Calculations on the (100) facet of NaWO₃ (space group C2/m) with r2SCAN meta-GGA yield an E_vac − EF of 2.68 eV.
Calculations on SmAl₄C₃N (space group C2/m) with revTPSS (remark: 4f moments left out) yield a net magnetic moment μ of 0.00 Bohr magnetons per atom.
Calculations on RbAuO (space group I4/mmm) with r2SCAN meta-GGA yield a bulk modulus K of 31 GPa.
With HSE06, as a correction to r2SCAN+rVV10, we obtain for the (001) facet of NaSi₃BO₈ (space group P1̄) an ionisation energy calculated with HSE06 of 9.28 eV and an electron affinity χ calculated with HSE06 of 2.02 eV.
Calculations on Sb₂P₃N₇ (space group P4̄2₁m) with r2SCAN+rVV10 yield a net magnetic moment μ of 0.00 Bohr magnetons per atom.
Calculations on V₁₇Si₄₀ (space group P1) with r2SCAN meta-GGA (remark: with most of the surface rearranged) yield a Wulff-averaged surface energy of 1.02 J/m^2, a fraction of the Wulff shape covered by the predominant {hkl} family of 67 %, a degree of flatness of the equilibrium particle shape of 3.71 and an elongation ratio of the Wulff shape of 1.02.
Calculations on Pd₃CuS (space group Cc) with r2SCAN meta-GGA yield an elastic shear modulus of 40 GPa and an elastic modulus of 110 GPa.
Calculations on Ca₉In₁₀Ge₁₂O₄₈ (space group F222) with HSE06 hybrid DFT yield a calculated Eg of 3.92 eV.
Calculations on Li8NbO6 (space group P-1) with HSE06 hybrid DFT yield a calculated minimum direct band gap of 2.03 eV.
With r2SCAN meta-GGA, we obtain for La₃InHf₅Se₃S₁₀ (space group C2/m) a calculated density of 6.15 g/cm³, a formation energy ΔEcp relative to the most competing phases of 13 meV/atom, a cohesive energy of 5.69 eV/atom and a Fermi-level density of states of 0.28 per eV per atom.
With r2SCAN meta-GGA, we obtain for WMn₃B₄ (space group Pm) an elastic shear modulus of 188 GPa and an elastic modulus of 452 GPa.
With the study of doping limits (r2SCAN+rVV10, against HSE06's band edges), we obtain for cation-ordered orthorhombic ZnTiN₂ a p-type doping limit above the VBM of 1.46 eV, a CBM energy minus n-type Fermi-level pinning energy of 0.99 eV and a doping limit (lesser of n-type and p-type) of 0.99 eV.
Experiment gives CoAl2O4 (Fd-3m) a Young's modulus of 285 GPa (ceramic, 298 K, extrapolated to zero porosity). With r2SCAN+U+rVV10, we obtain for CoAl₂O₄ (space group Pnma) an elastic shear modulus of 84 GPa and an elastic modulus of 216 GPa.
Calculations on Cu₂GaAlO₄ (space group R3̄m) with r2SCAN meta-GGA yield a calculated density of 5.75 g/cm³, a formation energy ΔEcp relative to the most competing phases of 10 meV/atom and a cohesive energy of 5.09 eV/atom.
Calculations on ordered In₀.₆Al₀.₄P (space group Imm2) with derived from a search for surface states (r2SCAN) (remark: may differ on a face or cut of like energy) yield a surface-to-bulk band gap ratio (semilocal DFT) of 85 %.
With r2SCAN meta-GGA, we obtain for the (010) facet of Dy₂CuGa₂O₇ (space group Pnnm) (on: cation) an adsorption energy of H₂O at a cation site of -0.90 eV, an adsorption energy of NH₃ at a cation site of -1.03 eV and an E_ads(H₂O) − E_ads(NH₃) on a metal or metalloid ion of 0.13 eV.